detailed balance with unit sticking on RPBE//rev-vdW-DF2 run on C2H4 on the Al-terminated (100) surface of NiAl (remark: the same calculation in rev-vdW-DF2 missed its lab check on binding energies) finished: log10 k_des(200 °C) in s⁻¹ = 3.6, log10 k_des(300 °C) in s⁻¹ = 5.8, log10 k_des(400 °C) in s⁻¹ = 7.3
detailed balance with unit sticking on r2SCAN+rVV10//rev-vdW-DF2 run on AlH(CH3)Cl adsorbed on the Al/Cu-terminated (101) surface of θ-CuAl2 (remark: the same calculation in rev-vdW-DF2 missed its lab check on binding energies) finished: log10 k_des(200 °C) in s⁻¹ = 0.7, log10 k_des(300 °C) in s⁻¹ = 3.6, log10 k_des(400 °C) in s⁻¹ = 5.6
detailed balance with unit sticking on r2SCAN+rVV10//rev-vdW-DF2 run on Si/Ti-terminated Ti5Si3(0001) with adsorbed HI (remark: the same calculation in rev-vdW-DF2 missed its lab check on binding energies; run without spin, with rev-vdW-DF2's change with spin added; the program warned about an electronic state; some starts fell apart, so it may be short-lived) finished: log10 k_des(200 °C) in s⁻¹ = 6.1, log10 k_des(300 °C) in s⁻¹ = 7.6, log10 k_des(400 °C) in s⁻¹ = 8.7
detailed balance with unit sticking on r2SCAN+rVV10//rev-vdW-DF2 run on AlHF2 on the Al-terminated (10-11) surface of Ni2Al3 (remark: the same calculation in rev-vdW-DF2 missed its lab check on binding energies) finished: log10 k_des(200 °C) in s⁻¹ = -9.7, log10 k_des(300 °C) in s⁻¹ = -5.0, log10 k_des(400 °C) in s⁻¹ = -1.8
detailed balance with unit sticking on r2SCAN+rVV10//rev-vdW-DF2 run on CO2 on aluminum-terminated D0₂₃-structured ZrAl3(110) (remark: the same calculation in rev-vdW-DF2 missed its lab check on binding energies) finished: log10 k_des(200 °C) in s⁻¹ = 5.3, log10 k_des(300 °C) in s⁻¹ = 7.2, log10 k_des(400 °C) in s⁻¹ = 8.5
detailed balance with unit sticking on optB88-vdW//rev-vdW-DF2 run on Al(N(CH3)2)I2 adsorbed on Al/Cu-terminated η2-CuAl(001) (axes b < c < a) (remark: the same calculation in rev-vdW-DF2 missed its lab check on binding energies) finished: log10 k_des(200 °C) in s⁻¹ = -11.3, log10 k_des(300 °C) in s⁻¹ = -6.1, log10 k_des(400 °C) in s⁻¹ = -2.5
detailed balance with unit sticking on rev-vdW-DF2 run on Ni(CH2CHCH2)2 adsorbate on a Ni/Si-terminated NiSi(010) slab (bulk axes b < a < c) (remark: this method missed its lab check on binding energies; some starts fell apart, so it may be short-lived) finished: log10 k_des(200 °C) in s⁻¹ = -17.1, log10 k_des(300 °C) in s⁻¹ = -10.8, log10 k_des(400 °C) in s⁻¹ = -6.4